Computed values

ordered Si0.5Sn0.5 (Cm, no. 8) / vdW-DF-C09 (remark: doubtful) / density of states within about 0.2 eV of the Fermi level 0.061 states/eV per atom
TiCo2PtSi4 (Pm, no. 6), -1% uniaxial strain parallel to [100] / PBE / density of states within about 0.2 eV of the Fermi level 0.580 states/eV per atom / energy relative to the unstrained cell 0.417 meV/atom / uniaxial stress, positive in tension -0.937 GPa
TiCu (P-6m2, no. 187) / LDA / density of states within about 0.2 eV of the Fermi level 1.175 states/eV per atom / mean Fermi velocity 2.709 10⁵ m/s
ordered Hf0.25Ti0.75Si0.5Ge0.5 (Pm, no. 6), (001) in-plane biaxial strain of -0.75% / PBEsol / density of states within about 0.2 eV of the Fermi level 0.303 states/eV per atom / energy relative to the unstrained cell 1.532 meV/atom / mean in-plane stress, positive in tension -1.985 GPa
PtNiAl2 (P21), +1.6% biaxial strain in the (010) plane, other dimensions held / PBEsol (remark: doubtful) / density of states within about 0.2 eV of the Fermi level 0.234 states/eV per atom
δ-HfN, biaxially strained by +3.6% in the (111) plane, cell otherwise fixed / PBEsol / density of states within about 0.2 eV of the Fermi level 0.322 states/eV per atom / mean Fermi velocity 10.26 10⁵ m/s / mean in-plane stress, positive in tension 20.17 GPa
ThCr2Si2-type LaNi2As2 / PBE / density of states within about 0.2 eV of the Fermi level 0.509 states/eV per atom
TaNbW2C2N2 (Pmm2), +4.5% biaxial strain in the (001) plane / PBE / density of states within about 0.2 eV of the Fermi level 0.085 states/eV per atom
WSiC2 (P63mc, no. 186), biaxially strained by -3.6% in the (10-10) plane, cell otherwise fixed / PBE / density of states within about 0.2 eV of the Fermi level 0.438 states/eV per atom / energy relative to the unstrained cell 58.07 meV/atom / mean in-plane stress, positive in tension -22.79 GPa
gamma-TiAl (P4/mmm) / vdW-DF-cx / density of states within about 0.2 eV of the Fermi level 0.888 states/eV per atom / mean Fermi velocity 3.746 10⁵ m/s
AgWO3 (Pm-3m, no. 221) / PBEsol / density of states within about 0.2 eV of the Fermi level 0.224 states/eV per atom
Nb2CrSe4 (C2/m, no. 12), +2% uniaxial strain parallel to [100] / PBE (remark: doubtful) / density of states within about 0.2 eV of the Fermi level 0.847 states/eV per atom
C54 TiGe2 / optB88-vdW / density of states within about 0.2 eV of the Fermi level 0.379 states/eV per atom
PtPd3Ni2Si3 (Amm2) / LAK / density of states within about 0.2 eV of the Fermi level 0.202 states/eV per atom
NbZrN2 (P-6m2, no. 187) / PBE / density of states within about 0.2 eV of the Fermi level 0.393 states/eV per atom / mean Fermi velocity 4.154 10⁵ m/s
CdGa2Sb2 (Cmmm, no. 65), lattice fixed to that of CdGa2Bi2 / r2SCAN+D3(BJ) / density of states within about 0.2 eV of the Fermi level 0.467 states/eV per atom
rock-salt ZrN / r2SCAN / density of states within about 0.2 eV of the Fermi level 0.316 states/eV per atom / mean Fermi velocity 10.65 10⁵ m/s
Cu2NiIn (F-43m, no. 216) / PBEsol / density of states within about 0.2 eV of the Fermi level 0.440 states/eV per atom / mean Fermi velocity 7.959 10⁵ m/s
Cu2SiO4 (I-42m, no. 121) / LDA / density of states within about 0.2 eV of the Fermi level 0.483 states/eV per atom
NaInO2 (P4mm, no. 99), lattice fixed to that of CuInO2 / SCAN (remark: doubtful) / density of states within about 0.2 eV of the Fermi level 0.055 states/eV per atom
Na3Ag2 (P4/mmm, no. 123), at a pressure of 1 GPa / LDA / density of states within about 0.2 eV of the Fermi level 0.268 states/eV per atom
ZrAl (P4/mmm, no. 123), +1.6% [001] uniaxial strain, lateral dimensions fixed / vdW-DF-C09 / density of states within about 0.2 eV of the Fermi level 0.759 states/eV per atom / mean Fermi velocity 4.854 10⁵ m/s / energy relative to the unstrained cell 2.243 meV/atom / uniaxial stress, positive in tension 2.272 GPa
bcc Fe (Im-3m) / r2SCAN / density of states within about 0.2 eV of the Fermi level 0.737 states/eV per atom / mean Fermi velocity 4.499 10⁵ m/s / spin polarisation near the Fermi level -66.69 % / largest spin moment on one atom 2.806 μB [observed: ordered moment = 2.2 μB (bcc, for Fe, 0 K, neutron diffraction)]
Ti3Ga (P4/mmm, no. 123) / PBE / density of states within about 0.2 eV of the Fermi level 1.500 states/eV per atom / mean Fermi velocity 2.314 10⁵ m/s
BaMnPSb (I4/mmm, no. 139) / TPSS (remark: doubtful) / density of states within about 0.2 eV of the Fermi level 0.327 states/eV per atom
Be4ReGa (F-43m, no. 216) / PBEsol / density of states within about 0.2 eV of the Fermi level 0.537 states/eV per atom
AgGaOSe (R3m, no. 160) / LDA / density of states within about 0.2 eV of the Fermi level 0.239 states/eV per atom
Si4C (Imma, no. 74) / LDA / density of states within about 0.2 eV of the Fermi level 0.136 states/eV per atom
SnZn3Se4 (P4/mmm, no. 123) / PBE (remark: doubtful) / density of states within about 0.2 eV of the Fermi level 0.211 states/eV per atom
WRe (Pm-3m, no. 221) / LDA / density of states within about 0.2 eV of the Fermi level 0.860 states/eV per atom / mean Fermi velocity 6.468 10⁵ m/s / Drude plasma energy (mean over directions) 8.847 eV / resistivity times mean free path, ρλ (mean over directions) 4.691 10⁻¹⁶ Ω m²
MoFe (Cmme, no. 67), +1% uniaxial strain parallel to [100] / LDA / density of states within about 0.2 eV of the Fermi level 0.789 states/eV per atom / spin polarisation near the Fermi level -3.82 % / largest spin moment on one atom 2.153 μB
Pd3Au3Sn2 (R-3m) / PBE / density of states within about 0.2 eV of the Fermi level 0.406 states/eV per atom